First-principles data

Within r2SCAN+rVV10, C6H14N8NiO2 [P21/c] is found to have a quadrupole coupling size (O) of 13.0 MHz and a highest NQR line (O) of 3.60 MHz.
Within r2SCAN+U, orthorhombic RuNiSr4O8 [Cmmm] is found to have an electrons per atom (filled shells, Ni 3d) of 8.0, a band centre from the Fermi level (filled shells, Ni 3d) of -3.63 eV, an electrons per atom (filled shells, Ru 4d) of 5.6, a band centre from the Fermi level (filled shells, Ru 4d) of -4.37 eV, an electrons per atom (filled shells, O 2p) of 5.1 and a band centre from the Fermi level (filled shells, O 2p) of -2.50 eV.
Within DFT-r2SCAN, orthorhombic V2Pt3S8 [Pbam] is found to have a distance to the next valence band of 0.00 eV.
Within r2SCAN+rVV10, monoclinic NbRbOBr4 [C2] is found to have an energy above hull of 2 meV/atom, a cohesive energy of 4.05 eV/atom and a density of 4.34 g/cm³.
Within r2SCAN+rVV10, orthorhombic BaTeSe [Imm2] is found to have a wavelength (dip in reflectance) of 480 nm and a reflectance (dip in reflectance) of 26 %.
Within DFT-r2SCAN, orthorhombic Ga2Ni2Sr [Fddd] is found to have an elastic constant (C11) of 82.1 GPa, an elastic constant (C12) of 43.6 GPa, an elastic constant (C13) of 64.7 GPa, an elastic constant (C22) of 132 GPa, an elastic constant (C23) of 79.7 GPa and an elastic constant (C33) of 117 GPa.
orthorhombic Pt6Pd5Fe [Cmmm] was studied in DFT-r2SCAN, where its elastic constant (C11) equals 288 GPa, its elastic constant (C12) equals 206 GPa, its elastic constant (C13) equals 183 GPa, its elastic constant (C22) equals 291 GPa, its elastic constant (C23) equals 188 GPa and its elastic constant (C33) equals 289 GPa.
Within DFT-r2SCAN, cubic Fe2Ti4O [Fd-3m] is found to have a nearest neighbours (Ti–O) of 2.12 Å and a nearest neighbours (Ti–Fe) of 2.45 Å.